DFT results

Ba4GaN3O (Pbca, orthorhombic) / r2SCAN / calculated electronic band gap: 1.55 eV
AsCaISr (R3m, rhombohedral) / HSE06 / calculated electronic band gap: 2.15 eV
NaYSi2O6 (P21/c) / HSE06 / calculated electronic band gap: 6.54 eV
Cs3GaTe4 (Imm2, orthorhombic) / r2SCAN+rVV10 / calculated electronic band gap: 0.00 eV
Ni2Si2Th (I4/mmm, tetragonal) / r2SCAN / calculated electronic band gap: 0.00 eV
C34H26O4 (P-1) / HSE06 / calculated electronic band gap: 1.85 eV
F7GeK3 (P4/mbm, tetragonal) / HSE06 / calculated electronic band gap: 7.20 eV
AtHSr (P4/nmm, tetragonal) / HSE06 / calculated electronic band gap: 3.64 eV
AsCl2Cs5S4 (Amm2, orthorhombic) / r2SCAN+rVV10 / calculated electronic band gap: 2.56 eV
BaSrS2 (R3m) / HSE06 / calculated electronic band gap: 3.32 eV
Bi3CaPd3 (C2/m, monoclinic) / r2SCAN / calculated electronic band gap: 0.00 eV
MnMoV2 (Fm-3m, cubic) / r2SCAN / calculated electronic band gap: 0.00 eV
CMnNa3O7Si (P21/m, monoclinic) / HSE06 / calculated electronic band gap: 3.36 eV
GdNpSe4 (Imm2) / HSE06 / calculated electronic band gap: 0.00 eV
Na4Pu3ScSe8 (R-3m, rhombohedral) / HSE06 / calculated electronic band gap: 2.01 eV
CoMg6O8 (Fm-3m, cubic) / HSE06 / calculated electronic band gap: 3.42 eV
Ba2ZnSb2 (Cmc21) / r2SCAN+rVV10 / calculated electronic band gap: 0.55 eV
Na2NiO14P4Zr (P1, triclinic) / HSE06 / calculated electronic band gap: 5.60 eV
I5Rb2V (Cm, monoclinic) / HSE06 / calculated electronic band gap: 1.90 eV
Sr2PdAg3Ga4 (P-4m2) / r2SCAN / calculated electronic band gap: 0.00 eV
quaternary Heusler AlCoCrFe / r2SCAN / calculated electronic band gap: 0.00 eV
NaO12P4Sm (P21/c, monoclinic) / r2SCAN (remark: 4f levels left out) / calculated electronic band gap: 6.53 eV
CuH5Li4 (R-3m, rhombohedral) / r2SCAN / calculated electronic band gap: 1.38 eV
HfVCl6 (P-31c) / HSE06 / calculated electronic band gap: 3.27 eV
Li2O8W2Zn (P-1, triclinic) / HSE06 / calculated electronic band gap: 4.86 eV
CrMo2O8Rb (P-3, trigonal) / HSE06 / calculated electronic band gap: 4.15 eV
C4H9ClN2 (C2/c, monoclinic) / r2SCAN+rVV10 / calculated electronic band gap: 4.70 eV
Ac3IO4 (P4/mmm, tetragonal) / HSE06 / calculated electronic band gap: 3.85 eV
Cs3Li2SnI9 (P-3m1) / r2SCAN+rVV10 / calculated electronic band gap: 0.15 eV
AuBaLaSe3 (Cmcm, orthorhombic) / HSE06 / calculated electronic band gap: 2.11 eV
Cs3As2F9 (P-3m1) / HSE06 / calculated electronic band gap: 4.80 eV
CuF6Sn (P-1, triclinic) / HSE06 / calculated electronic band gap: 4.66 eV